Formula & Symmetry & Method & Formation energy from the elements [eV atom⁻¹] \\
\hline
rhombohedral Al$_2$AsP & R3m & PBE+D4 & -0.5 \\
orthorhombic BaO$_6$PbSrZr & Pmmm & r2SCAN meta-GGA & -2.7 \\